We ran PBEsol on L12 TaCo3 (Pm-3m) (+1.5% biaxial strain in the (110) plane) and found that its DOS within ~0.2 eV of EF is 1.018 states/eV per atom, its average band velocity magnitude at EF is 2.476 10⁵ m/s, its strain-induced change in total energy is 8.653 meV atom⁻¹ and its avg. in-plane stress (+ = tension) is 7.978 GPa. We ran PBEsol on PdAg3Cu2Sn2 (Pm) (+0.5% biaxial strain in the (100) plane) and found that its DOS within ~0.2 eV of EF is 0.317 states/eV per atom, its strain-induced change in total energy is 0.319 meV atom⁻¹ and its avg. in-plane stress (+ = tension) is 0.749 GPa. We ran PBE on PdNi3 (#65) (+0.5% [001] uniaxial strain) and found that its DOS within ~0.2 eV of EF is 1.677 states/eV per atom, its spin polarization P close to the Fermi level is -80.20 %, its highest spin magnetic moment among all atomic sites is 0.748 μ_B, its strain-induced change in total energy is 0.166 meV atom⁻¹ and its σ (uniaxial, tension positive) is 0.974 GPa. We ran PBEsol on TaSnS8 (#89) and found that its DOS within ~0.2 eV of EF is 0.206 states/eV per atom. We ran r2SCAN on LiIn (Fd-3m) and found that its DOS within ~0.2 eV of EF is 0.132 states/eV per atom. When MoTaSe4 (#187) is calculated with MS2, the DOS within ~0.2 eV of EF is 0.427 states/eV per atom. We ran PBEsol on NaLaAl2Ge2 (#25) and found that its DOS within ~0.2 eV of EF is 0.350 states/eV per atom. We ran PBEsol on CoNiCuAl (#99) (lattice parameters set to PtNiCuAl values) and found that its DOS within ~0.2 eV of EF is 0.984 states/eV per atom, its average band velocity magnitude at EF is 2.346 10⁵ m/s, its spin polarization P close to the Fermi level is -57.56 % and its highest spin magnetic moment among all atomic sites is 1.613 μ_B. We ran PBE on FeSbAsS (#129) and found that its DOS within ~0.2 eV of EF is 0.633 states/eV per atom, its spin polarization P close to the Fermi level is -38.56 % and its highest spin magnetic moment among all atomic sites is 1.988 μ_B. When AgInSe2 (#156) is calculated with r2SCAN, the DOS within ~0.2 eV of EF is 0.154 states/eV per atom. When Pd3Bi2S2 (R-3m) (+3.6% shear strain between [0001] and [1-100]) is calculated with LDA (VWN), the DOS within ~0.2 eV of EF is 0.452 states/eV per atom. When MoTiSi2 (#187) is calculated with WC, the DOS within ~0.2 eV of EF is 0.469 states/eV per atom and the average band velocity magnitude at EF is 3.956 10⁵ m/s. When BaSrNb2O6 (#123) is calculated with PBE (remark: doubtful), the DOS within ~0.2 eV of EF is 0.263 states/eV per atom. When SrSc2NbO6 (#155) (lattice parameters set to SrSc2TiO6 values) is calculated with PBE, the DOS within ~0.2 eV of EF is 0.571 states/eV per atom. We ran r2SCAN on Pb4C3Ge (R3m) and found that its DOS within ~0.2 eV of EF is 0.205 states/eV per atom. We ran rSCAN on CsSrAl7Ge (#99) (remark: doubtful) and found that its DOS within ~0.2 eV of EF is 0.280 states/eV per atom. We ran rVV10 on HgSbO2 (#166) and found that its DOS within ~0.2 eV of EF is 0.552 states/eV per atom and its average band velocity magnitude at EF is 2.516 10⁵ m/s. We ran PBEsol on MoAg (#65) (under +2.25% shear between [010] and [100]) and found that its DOS within ~0.2 eV of EF is 0.672 states/eV per atom, its average band velocity magnitude at EF is 5.643 10⁵ m/s, its strain-induced change in total energy is 3.504 meV atom⁻¹ and its shear component of the stress tensor is 3.131 GPa. We ran LAK on Ga2SSe2 (#156) (external pressure of 3 GPa) and found that its DOS within ~0.2 eV of EF is 0.136 states/eV per atom. We ran PBE on GaBNSb (#156) (under +1.8% shear between [11-20] and [1-100]) and found that its DOS within ~0.2 eV of EF is 0.132 states/eV per atom. We ran PBE on HfZrN2 (#123) (+1.6% equibiaxial strain in (001)) and found that its DOS within ~0.2 eV of EF is 0.326 states/eV per atom, its average band velocity magnitude at EF is 9.747 10⁵ m/s, its strain-induced change in total energy is 10.33 meV atom⁻¹ and its avg. in-plane stress (+ = tension) is 8.511 GPa. We ran PBEsol on a 2D sheet of TiVSnS6 (biaxial strain ε∥ = +2%) and found that its DOS within ~0.2 eV of EF is 0.402 states/eV per atom, its spin polarization P close to the Fermi level is 59.49 %, its highest spin magnetic moment among all atomic sites is 0.697 μ_B, its strain-induced change in total energy is 5.885 meV atom⁻¹ and its average in-plane stress (tensile positive) is 1.309 N/m. When InBP2 (#160) (-3% equibiaxial strain in (10-10)) is calculated with PBE, the DOS within ~0.2 eV of EF is 0.085 states/eV per atom, the strain-induced change in total energy is 19.49 meV atom⁻¹ and the avg. in-plane stress (+ = tension) is -5.608 GPa. We ran LDA (VWN) on MoWP2Br2 (#187) and found that its DOS within ~0.2 eV of EF is 0.892 states/eV per atom.